First-principles data

According to rev-vdW-DF2//r²SCAN+rVV10, the reaction Al* + 3 F* + Sn(acac)2(g) → Al vacancy + AlF2(acac)(g) + SnF(acac)(g) at a top Al atom (originally bonded to 5 F) on α-AlF3(01-12) at its fivefold site (1.92 nm² cell) (remark: r2SCAN+rVV10 missed its lab check on which materials etch) has an overall reaction energy per atom removed of 3.46 eV.
At the optB88-vdW//rev-vdW-DF2 level, the CC(O)O/Rh(211) adsorption system (remark: the same calculation in rev-vdW-DF2 missed its lab check) shows a formation energy E<sub>f</sub> with respect to gaseous CH<sub>4</sub>, H<sub>2</sub>O and H<sub>2</sub> of 2.56 eV.
According to r²SCAN + Landauer transport, the Σ77 (645)[11-2] symmetric tilt grain boundary in fcc Cu (remark: this method missed its lab check) has an areal resistance of 0.197 fΩ m², an average reflection probability R of 18.0 % and an area-normalised Landauer conductance, G/A of 0.9164 ×10¹⁵ S/m².
According to B3LYP-D4/C-PCM, the fifth transition state in the aqueous cleavage of the Si-N bond of Si(NH2)F2-NHSiH3 (a cluster model of silicon nitride) by water (helped by H3PO4) (3 further explicit waters, etchant at 1 mol/L, associative path; at this point: Si-O breaks) has a d(Si–N) for the bond to the leaving group of 1.919 Å and an imaginary frequency magnitude of 66 cm⁻¹.
According to ωB97M-V/SMD//B3LYP-D4, Ge-Ge bond oxidation by aqueous peracetic acid (Ge cluster model Ge(OH)<sub>3</sub>-GeH<sub>3</sub>) (3 additional explicit water molecules, 1 M etchant, stepwise oxidation) (remark: this method missed its lab check) has a reactant-complex free energy at 25 °C, referenced to the free reactants of 18.6 kJ/mol, a free energy of the Ge–O bond-forming transition state TS1 relative to the isolated reactants at 25 °C of 76.7 kJ/mol, a ΔG<sub>IM</sub> relative to the sum of the isolated reactants (adduct intermediate, T = 25 °C) of 66.7 kJ/mol, a relative Gibbs energy of TS2 at 25 °C (forming Ge–O, breaking Ge–Ge and O–O, separated reactants = 0) of 120.5 kJ/mol and a Gibbs energy ΔG of the post-reactive complex relative to the reactants at infinite separation (25 °C) of -353.7 kJ/mol.
According to r²SCAN+rVV10, the reaction O-H* + Ru(tmm)(CO)3 → O-Ru(CO)3(tmm·H)* (Ru(tmm)(CO)3 = tricarbonyl(trimethylenemethane)ruthenium) at a full inhibitor layer of 3-hexyne (bound by hexyne + H* → C6H11*; 2.7 per nm²) on OH-terminated amorphous TiO<sub>2</sub> (4.1 OH nm⁻²) (1.46 nm² of surface per supercell) (remark: one patch of a glass that a learned potential made) has a Bader charge on the reacting O atom in the transition state of -1.16 e, a Bader charge on the reacting H atom in the transition state of 0.49 e, a Bader charge on the reacting Ru atom in the transition state of 1.03 e and a Bader charge on the reacting C atom in the transition state of -0.17 e.
According to LAK on r²SCAN geometries, an O atom (bonded to 1 In and 2 Ga; 2.95 Å from the defect) at an O vacancy (charge 0; the missing O was bonded to 1 In, 1 Ga and 1 Zn; nearest metals Ga at 1.6 Å, Zn at 1.8 Å, In at 2.0 Å, Zn at 3.4 Å and Ga at 3.5 Å) in amorphous In-Ga-Zn oxide (In:Ga:Zn = 1:2:1) (remark: such values missed their lab check; a learned potential made the glass) has a ¹⁷O quadrupole coupling C_Q (eQV_zz/h) of 4.69 MHz.
According to rev-vdW-DF2//r²SCAN+rVV10, a neutral P atom on Si's site in Cl-covered Si(001)-2×1 (slab model with a 2.36 nm² lateral cell) (remark: r2SCAN+rVV10 missed its lab check) has a ΔE(9→top), negative when favorable of 0.80 eV, a segregation energy from layer 9 to layer 2, negative if favorable of -0.06 eV, a segregation energy from the ninth to the third atomic layer (between the dimer rows), negative if favourable of 0.20 eV, an E<sub>seg</sub>(9→3), site below a dimer row, negative = favourable of -0.11 eV, an E<sub>seg</sub>(9→4), inter-row site, negative = favourable of 0.11 eV and an E<sub>seg</sub>, 9th → 4th layer, under a dimer row (negative if favorable) of -0.10 eV.
At the G0W0@r²SCAN + r²SCAN relaxation energies level, Ta at an interstitial site (Ta<sub>i</sub>) in argutite (GeO<sub>2</sub>) (remark: a lower state may be missing; spin-orbit coupling matters here, and is left out; less sure for a partly filled d or f shell; an unsure finite-size correction; the host's gap may be too narrow; not converged with the cell's size; not checked against measurements) shows a trap level E<sub>t</sub> − E<sub>v</sub> (3+/5+) of 2.31 eV and a trap level E<sub>t</sub> − E<sub>v</sub> (+/3+) of 3.75 eV.
According to RPBE, hydrogen diffusion along the coincidence-site-lattice interface between rhodium (111) and titanium-terminated TiN(111) (16:13 coincidence cell, rotation angle 13.9°, TiN strained by -0.4% and -0.4%) (remark: the same calculation in r2SCAN missed its lab check; an idealized interface) has a ΔE<sub>sub</sub> of H relative to the most stable H state there of 1.20 eV and an energy penalty for interstitial occupancy by H relative to its most stable state there of 0.00 eV.
According to scalar-relativistic r²SCAN, the isolated neutral Pd–Tl diatomic system (most stable electronic state found within the spin-unrestricted approach) (remark: spin-contaminated, so the true ground state's may differ) has a twice the total spin projection (2S_z) at 0.5 Å of 1.
According to PBEsol on HSE06 geometries, interstitial O in InGaZnO4 (P2/m) (Ga and Zn ordered in rows, charge +1, spin 1/2, about Cs symmetry, nucleus: Ga with 5 O at 1.87 to 2.04 Å, 2.04 Å from the atom with the most spin) (remark: the state is in doubt; the isotropic part lacks core polarization) has an A<sub>iso</sub>(⁶⁹Ga) of -16.3 MHz and a ⁶⁹Ga anisotropic hyperfine parameter b (A∥ = a + 2b) of -0.36 MHz.
According to transition-state theory on r²SCAN-D4//PBE0-D3(BJ), the gas-phase reaction Ti(OMe)4 + H2O → Ti(OH)(OMe)3 + MeOH (remark: not checked against measurements; the saddle lies below the separated products; the barrier from the reactants' complex may be much higher) has a log10 of the rate per molecule in s⁻¹ at a co-reactant partial pressure of 100 Pa and 200 °C of 1.7, a log10 of the rate per molecule in s⁻¹ at a co-reactant partial pressure of 100 Pa and 300 °C of 1.8 and a log10 of the rate per molecule in s⁻¹ at a co-reactant partial pressure of 100 Pa and 400 °C of 1.9.
At the optB88-vdW//rev-vdW-DF2 level, adsorbed N(CH<sub>3</sub>)<sub>2</sub> on the Ni-terminated (100) surface of δ-Ni<sub>2</sub>Si (axis setting b < a < c) (slab area 1.05 × 10⁻¹⁴ cm² per cell) (remark: not checked against measurements) shows an average formation energy ΔE<sub>form</sub> per adsorbed species at 1.0 adsorbates/nm², with gaseous CH<sub>4</sub>, NH<sub>3</sub> and H<sub>2</sub> as references of 0.89 eV, an average formation energy ΔE<sub>form</sub> per adsorbed species at 1.9 adsorbates/nm², with gaseous CH<sub>4</sub>, NH<sub>3</sub> and H<sub>2</sub> as references of 0.92 eV, an average formation energy ΔE<sub>form</sub> per adsorbed species at 2.9 adsorbates/nm², with gaseous CH<sub>4</sub>, NH<sub>3</sub> and H<sub>2</sub> as references of 1.02 eV, an average formation energy ΔE<sub>form</sub> per adsorbed species at 3.8 adsorbates/nm², with gaseous CH<sub>4</sub>, NH<sub>3</sub> and H<sub>2</sub> as references of 1.14 eV, an average formation energy ΔE<sub>form</sub> per adsorbed species at 4.8 adsorbates/nm², with gaseous CH<sub>4</sub>, NH<sub>3</sub> and H<sub>2</sub> as references of 1.31 eV and an average formation energy ΔE<sub>form</sub> per adsorbed species at 5.7 adsorbates/nm², with gaseous CH<sub>4</sub>, NH<sub>3</sub> and H<sub>2</sub> as references of 1.56 eV.
At the r²SCAN + T-matrix and Boltzmann transport level, substitutional Ga on the Al site (GaAl) in alpha-Al<sub>2</sub>O<sub>3</sub> (R-3c) (charge state -2, off-center Ga, phonon-carrier scattering neglected, directionally averaged) (remark: this method missed its lab check on dopants that give free carriers; the defect's scattering is probably a little low; may not be converged in the phonon mesh) shows a lattice contribution to the thermal conductivity at 300 K with 1 × 10¹⁷ defects per cm³ of 39.5 W/m·K, a κ<sub>L</sub> at 300 K with 1 × 10¹⁸ defects/cm³ of 39.2 W/m·K, a phonon thermal conductivity at 300 K and a defect density of 1 × 10¹⁹ cm⁻³ of 36.9 W/m·K, a phonon thermal conductivity at 300 K and a defect density of 1 × 10²⁰ cm⁻³ of 26.7 W/m·K and a κ<sub>lat</sub>(300 K) at a defect concentration of 1×10²¹ cm⁻³ of 12.5 W/m·K.
At the CCSD(T)//ωB97X-D3(BJ) level, the gas-phase dissociative ionization e⁻ + C2F3Br → CF2CBr + F⁺ + 2 e⁻ (parent molecule: bromotrifluoroethylene) shows a 0 K thermochemical limit for the reaction of 22.30 eV.
According to ωB97X-D3(BJ), the gas-phase oxidative addition RhCl(PF3)2 + CH4 → RhH(CH3)Cl(PF3)2 has a Rh partial charge in the first reactant (Hirshfeld scheme) of 0.13 e, a reacting C-H bond distance in reactant 2 of 1.10 Å, a Mayer bond order of the reacting C-H bond in the second reactant of 1.00 and a Hirshfeld partial charge on the C atom of the second reactant of -0.17 e.
According to r²SCAN+rVV10//rev-vdW-DF2, SiH2Br2 adsorbed on Mo/Si-terminated tetragonal MoSi2(110) (remark: the same calculation in rev-vdW-DF2 missed its lab check on binding energies; a pose with a barely broken bond is lower; some starts fell apart, so it may be short-lived) has a ΔG of adsorption at 200 °C and a pressure of 10 Pa, harmonic adsorbate model of -0.79 eV, a ΔG of adsorption at 300 °C and a pressure of 10 Pa, harmonic adsorbate model of -0.53 eV and a ΔG of adsorption at 400 °C and a pressure of 10 Pa, harmonic adsorbate model of -0.27 eV.
At the DFT (LDA) level, Ca-Hf co-doped wurtzite AlN with 16.7% Ca and 16.7% Hf on the cation sites ((0001)-oriented film at -1% biaxial strain, single Al<sub>32</sub>Ca<sub>8</sub>Hf<sub>8</sub>N<sub>48</sub> special quasirandom structure, monodomain) (remark: not checked against measurements) shows an elastic modulus C11 of 277 GPa, an elastic modulus C12 of 142 GPa, an elastic modulus C13 of 126 GPa, an elastic modulus C33 of 233 GPa and an elastic modulus C44 of 74 GPa.
At the harmonic transition-state theory on optB88-vdW//rev-vdW-DF2 level, the reaction MoOI2* → MoOI* + I* on Mo(111) (remark: the same calculation in rev-vdW-DF2 missed its lab check on barriers; a bond is so stretched that an adsorbate may be little more than its pieces) shows a log10 of the forward rate constant in s⁻¹ at 200 °C of 11.2, a log10 of the forward rate constant in s⁻¹ at 300 °C of 11.4 and a log10 of the forward rate constant in s⁻¹ at 400 °C of 11.6.
According to DFT-r2SCAN, mode I cleavage on (11-20) in AlN (P6<sub>3</sub>mc) (hexagonal wurtzite, split between atomic layers originally 1.55 Å apart, Al and N in both surface layers) (remark: on a k-mesh that may miss the band edges) has a calculated E<sub>g</sub> (rigid opening δ = 1.05 Å) of 3.55 eV, a calculated E<sub>g</sub> (rigid opening δ = 1.4 Å) of 3.02 eV, a calculated E<sub>g</sub> (rigid opening δ = 1.9 Å) of 2.58 eV, a calculated E<sub>g</sub> (rigid opening δ = 2.6 Å) of 2.36 eV and a calculated E<sub>g</sub> (rigid opening δ = 3.6 Å) of 2.36 eV.
At the r²SCAN+rVV10 level, the reaction C=C + HF → C(F)-CH of one molecule with one C=C bond in amorphous C<sub>96</sub>H<sub>54</sub> (a-C:H, [H] = 36 at.%) (at one 1.35 Å bond picked as typical, with the attacked C bonded to 3 C, and the double bond's other C to 1 H and 2 C at angles of 120° and 124° to the bond, in the product) (remark: the glass is a bond-switching model) shows a distance from the attacked C to the double bond's other C of 1.52 Å, a C···F separation of the attacked centre and the guest molecule's F of 1.45 Å, an interatomic distance between the reacting molecule's F and the migrating H of 2.46 Å and a distance from the double bond's other C to the transferred H of 1.09 Å.
According to ωB97M(2)//PBE0-D3(BJ), the gas-phase reaction Ta(N(CH3)2)5 → TaH(N(CH3)2)4 + CH3NCH2 (remark: not checked against measurements) has a ΔH_298K of reaction of 161.5 kJ/mol.
At the transition-state theory on r²SCAN-D4//PBE0-D3(BJ) level, the gas-phase reaction RuCpEt(CO)2 + H2O → RuCp(OH)(CO)2 + C2H6 (remark: not checked against measurements; the barrier from the reactants' complex may be much higher) shows a log10 of the rate per molecule in s⁻¹ at a co-reactant partial pressure of 100 Pa and 200 °C of -18.2, a log10 of the rate per molecule in s⁻¹ at a co-reactant partial pressure of 100 Pa and 300 °C of -14.6 and a log10 of the rate per molecule in s⁻¹ at a co-reactant partial pressure of 100 Pa and 400 °C of -12.1.
According to RPBE at r²SCAN's lattice, O on P's site next to Zn on Ga's site in zinc-blende GaP (F-43m) (charge 0, C3v symmetry, local vibrational mode: the 2nd highest of 2, in a phonon gap) (remark: its lab check passed, but had no case like this) has a vibrational wavenumber in the harmonic approximation using a cell with 64 sites and a single k point of 269 cm⁻¹.
At the DFT-r2SCAN level, the fcc Cu(111) / 7 atomic planes of N-terminated rock-salt TiN(111) / hcp Ru(0001) junction (stacking sequence from the bottom, 13:9:12 surface-cell match, coherency strain at most 2.5%, relative azimuthal rotation of close-packed rows between neighbours 14° then 30°) (remark: an idealized interface) shows an interplanar separation across the lower Cu/TiN interface of 1.75 Å, a smallest copper-nitrogen distance between the lower Cu and the TiN of 1.91 Å and a smallest copper-titanium distance between the lower Cu and the TiN of 2.78 Å.
According to DD-RSH-CAM, Bi on Al's site in CuAu-ordered GaAlAs2 (P-4m2) (an ordered alloy) has a closest bismuth–arsenic distance, charge state +2 of 2.66 Å and a Δr(Bi) from the lattice site, q = +2 of 0.02 Å.
At the r²SCAN+rVV10 level, bis(cyclopentadienyl)ruthenium adsorbed on amorphous Ta2O5 with 4.7 OH per nm² (1.27 nm² cell) (remark: not checked against measurements; one patch of a glass that a learned potential made; the slab has a lower form) shows a molecular ΔE<sub>ads</sub> (negative for binding) of -1.15 eV.
According to DFT-HSE06, a titanium–oxygen divacancy (VTi–VO) in antiferrodistortive O<sub>3</sub>SrTi (charge -1, spin 1/2, on the O site with 4 Sr and 2 Ti at a mean 2.49 Å, about C1 symmetry, nucleus: Sr with 12 O at 2.64 to 3.02 Å, 3.02 Å from the atom with the most spin) (remark: this charge is never the stable one; some of the distortion may be the host's own; the isotropic part lacks core polarization) has a strontium-87 hyperfine tensor eigenvalue closest to zero of 0.10 MHz, a ⁸⁷Sr hyperfine principal value A<sub>2</sub> (ordered by magnitude) of 0.80 MHz and a ⁸⁷Sr hyperfine principal component A<sub>zz</sub> (largest in magnitude) of 0.81 MHz.
According to DD-PBE0, an O vacancy in amorphous Ga-Zn oxide (Ga:Zn = 1:1) (162-atom sample no. 4) (remark: a learned potential made the glass; not checked against measurements; corrected for the glass's own relaxation) has an energy of the conduction band minimum relative to the (+2/0) transition level, between each charge state's most favourable site of 0.63 eV.
At the optB88-vdW//rev-vdW-DF2 level, the (101) surface of NiSi (Pnma) (outer planes as cut: Ni/Ni/Si/Si at depths of 0.0/0.1/0.2/0.8 Å, axes: 5.2 × 3.4 × 5.6 Å) (remark: not checked against measurements) shows an electron work function of 4.98 eV. In experiments on NiSi (Pnma), the work function is 4.84 eV (approximate value).
At the r²SCAN+rVV10//rev-vdW-DF2 level, conversion of surface-bound cyclo[CCHCHCHCHCH] to cyclo[CCHCHCCHCH] by O adatoms, with OH* as co-product, on W(110) (remark: the same calculation in rev-vdW-DF2 missed its lab check) shows an energy barrier measured from the isolated adsorbed reactants of 1.60 eV.